r2SCAN run on NiSi2 (space group Fm-3m) finished: current spin polarisation (positive for majority spin) = 0.00 %, lowest plasma frequency ω_p along any direction = 5.46 eV, max. eigenvalue of the ω_p tensor = 5.46 eV, product of bulk resistivity and electron mean free path = 13.6 10⁻¹⁶ Ω m², ρ × λ (best axis) = 13.6 10⁻¹⁶ Ω m², ρλ figure of merit along the least favorable axis = 13.6 10⁻¹⁶ Ω m²
the study of a defect (r2SCAN+rVV10, against HSE06's band edges) run on Tl2CS3 (space group C2/c), P on S's site finished: defect formation enthalpy at mid-gap E_F under the growth conditions most favourable to the defect = 3.64 eV
r2SCAN+rVV10 run on K4SnSe4 (space group P-421c), (111) surface finished: surface energy σ = 0.36 J/m2
r2SCAN run on ordered Mg1.5Cd0.5RhCuSb2 (space group Pm), (1 0 1) surface plane (remark: on the Sb side of (101), nearest to Rh) finished: activation barrier E_a for dissociative adsorption of H2(g) calculated with the r2SCAN functional = 0.26 eV
r2SCAN+rVV10 run on Sr2Ni2ScO4Cl2F (space group Cmcm), (0 1 0) surface plane, against: Si finished: E_vac − E_VBM (semilocal DFT) = 4.75 eV, semi-local DFT electron affinity (EA) = 2.67 eV
the study of a defect (r2SCAN+rVV10, against HSE06's band edges) run on Cu2HgGeTe2Se2 (space group C2), point defect H_i finished: defect formation enthalpy at mid-gap E_F under the growth conditions most favourable to the defect = 1.51 eV
RPBE against the same mixture relaxed again run on Cs3LaF6 (space group Ia-3), compare: mixture finished: RPBE formation energy with respect to the mixture of competing phases = -56 meV/atom
r2SCAN+rVV10 run on Sr3Sn4As4 (space group C2/m) finished: ρ_calc = 5.45 g cm⁻³, energy relative to competing phases = 50 meV/atom, cohesive energy = 3.66 eV per atom, DOS at the Fermi level = 0.25 per eV per atom
r2SCAN run on Mg4Cu3Si2 (space group P312), (0001) surface, slab: large finished: r2SCAN-calculated chlorine adsorption energy ΔE_Cl = -1.96 eV, E_ads of OH (r2SCAN) = -2.02 eV, r2SCAN adsorption energy of Cl relative to that of OH = 0.06 eV
r2SCAN run on TiV4MnRu2 (space group P4/mmm), (112) surface finished: surface energy σ = 2.90 J/m2
r2SCAN run on Tl11CuPa4F32 (space group Cm), (0 1 1) surface plane finished: surface energy σ = 0.16 J/m2
r2SCAN run on CaMg3Pt2Ga2 (space group P3m1) finished: compression modulus = 67 GPa
r2SCAN run on Ti7Pd11In2 (space group I4/mmm) finished: V/N = 15.9 Å³/atom
r2SCAN run on KSr7Al4Nb4O24 (space group P-43m) finished: shear modulus G = 111 GPa, tensile modulus = 276 GPa
HSEsol run on KGd3O2NI3 (space group Fmmm) finished: calculated minimum vertical gap between the valence and conduction bands = 3.18 eV, calculated band gap in the presence of spin-orbit coupling = 3.13 eV, ρ_calc = 5.93 g cm⁻³, energy relative to competing phases = 44 meV/atom
r2SCAN run on PbHg10Ge4Te20 (space group I-4) finished: compression modulus = 28 GPa